Computed values

| Crystal | Space group | Case | Method | Remark | Surface energy γ [J/m²] |
|---|---|---|---|---|---|
| trigonal BiNiTe(11-20) surface | P3m1, trigonal | 4.0 Å thick | HSE | doubtful: it includes the strain energy of another functional's geometry | 0.48 |
| orthorhombic IrScY(001) surface | Pnma, orthorhombic | 12.8 Å thick | PET-OMAD-S (machine-learned potential) | - | 1.17 |
| tetragonal AgCaPdSi$_{2}$(100) surface | I-4m2, tetragonal | 10.5 Å thick | PET-OMAD-S (machine-learned potential) | - | 1.14 |
| orthorhombic IrNb(100) surface | Pmma, orthorhombic | 20.5 Å thick | rev-vdW-DF2 | doubtful: it includes the strain energy of another functional's geometry | 2.53 |
| BaPdGe2 | R-3m | (11-20) surface, 6.4 Å film | PET-OMAD-S (machine-learned potential) | - | 0.74 |
| rhombohedral Al$_{3}$As$_{2}$InP$_{2}$(11-20) surface | R3m, rhombohedral | 6.0 Å thick | rev-vdW-DF2 | doubtful: it includes the strain energy of another functional's geometry | 0.92 |
| Cd3Hg2Se2Te3 | Cm | (010) surface, 6.7 Å film | PET-MAD-S 1.6 (machine-learned potential) | - | 0.28 |
| tetragonal Ba$_{2}$CoN$_{2}$(001) surface | I4/mmm, tetragonal | 6.3 Å thick | r²SCAN | doubtful | 0.55 |